## Cu$_2$InAlSe$_2$S$_2$ (C2, #5)
r2SCAN results
square root of the a-axis mean-square displacement of S at 298 K: 0.095 Å
RMS atomic displacement (S, b axis, 298 K): 0.098 Å
rms displacement of S along c at 298 K: 0.095 Å

## NbV$_3$O$_8$ (Cm, #8)
r2SCAN+U results
square root of the a-axis mean-square displacement of O at 298 K: 0.081 Å
RMS atomic displacement (O, b axis, 298 K): 0.087 Å
rms displacement of O along c at 298 K: 0.084 Å

## CuZnW$_2$O$_8$ (P1, #1)
r2SCAN results
square root of the a-axis mean-square displacement of Cu at 298 K: 0.079 Å
RMS atomic displacement (Cu, b axis, 298 K): 0.072 Å
rms displacement of Cu along c at 298 K: 0.087 Å
square root of the a-axis mean-square displacement of Zn at 298 K: 0.080 Å
RMS atomic displacement (Zn, b axis, 298 K): 0.076 Å
rms displacement of Zn along c at 298 K: 0.100 Å

## szmikite (MnSO$_4$·H$_2$O)
r2SCAN+U results
square root of the a-axis mean-square displacement of Mn at 298 K: 0.102 Å
RMS atomic displacement (Mn, b axis, 298 K): 0.105 Å
rms displacement of Mn along c at 298 K: 0.100 Å
square root of the a-axis mean-square displacement of H at 298 K: 0.181 Å
RMS atomic displacement (H, b axis, 298 K): 0.181 Å
rms displacement of H along c at 298 K: 0.181 Å

## KH$_4$C$_2$PO$_6$ (P2$_1$, #4)
r2SCAN results
square root of the a-axis mean-square displacement of C at 298 K: 0.141 Å
RMS atomic displacement (C, b axis, 298 K): 0.140 Å
rms displacement of C along c at 298 K: 0.123 Å
square root of the a-axis mean-square displacement of P at 298 K: 0.129 Å
RMS atomic displacement (P, b axis, 298 K): 0.101 Å
rms displacement of P along c at 298 K: 0.122 Å

## MnIn$_2$Se$_2$S$_2$ (C2, #5)
r2SCAN+rVV10 results
square root of the a-axis mean-square displacement of Se at 298 K: 0.118 Å
RMS atomic displacement (Se, b axis, 298 K): 0.123 Å
rms displacement of Se along c at 298 K: 0.114 Å
square root of the a-axis mean-square displacement of S at 298 K: 0.113 Å
RMS atomic displacement (S, b axis, 298 K): 0.120 Å
rms displacement of S along c at 298 K: 0.124 Å

## MgGaAlTe$_3$Se (P1, #1)
r2SCAN+rVV10 results
square root of the a-axis mean-square displacement of Al at 298 K: 0.121 Å
RMS atomic displacement (Al, b axis, 298 K): 0.122 Å
rms displacement of Al along c at 298 K: 0.111 Å
square root of the a-axis mean-square displacement of Te at 298 K: 0.114 Å
RMS atomic displacement (Te, b axis, 298 K): 0.116 Å
rms displacement of Te along c at 298 K: 0.117 Å

## AgCuPS$_4$ (I-4, #82)
r2SCAN results
rms displacement of S along c at 298 K: 0.148 Å
rms vibrational amplitude of sulfur in a direction perpendicular to c at 298 K: 0.124 Å

## DyCrO$_4$ (I4$_1$22, #98)
r2SCAN+U results
rms displacement of Dy along c at 298 K: 0.061 Å
rms vibrational amplitude of dysprosium in a direction perpendicular to c at 298 K: 0.071 Å
rms displacement of Cr along c at 298 K: 0.057 Å
rms vibrational amplitude of chromium in a direction perpendicular to c at 298 K: 0.070 Å
rms displacement of O along c at 298 K: 0.082 Å
rms vibrational amplitude of oxygen in a direction perpendicular to c at 298 K: 0.100 Å

## Cu2HgSeSnTe3 (Cm, monoclinic)
r2SCAN+rVV10 results
square root of the a-axis mean-square displacement of Se at 298 K: 0.115 Å
RMS atomic displacement (Se, b axis, 298 K): 0.118 Å
rms displacement of Se along c at 298 K: 0.109 Å

## AgInSeS (Cc, #9)
r2SCAN+rVV10 results
square root of the a-axis mean-square displacement of Ag at 298 K: 0.200 Å
RMS atomic displacement (Ag, b axis, 298 K): 0.196 Å
rms displacement of Ag along c at 298 K: 0.200 Å
square root of the a-axis mean-square displacement of In at 298 K: 0.133 Å
RMS atomic displacement (In, b axis, 298 K): 0.134 Å
rms displacement of In along c at 298 K: 0.128 Å

## Ag2 S2 Se1 Te1 (Cc, No. 9)
r2SCAN+rVV10 results
square root of the a-axis mean-square displacement of Se at 298 K: 0.124 Å
RMS atomic displacement (Se, b axis, 298 K): 0.134 Å
rms displacement of Se along c at 298 K: 0.152 Å
square root of the a-axis mean-square displacement of S at 298 K: 0.141 Å
RMS atomic displacement (S, b axis, 298 K): 0.131 Å
rms displacement of S along c at 298 K: 0.161 Å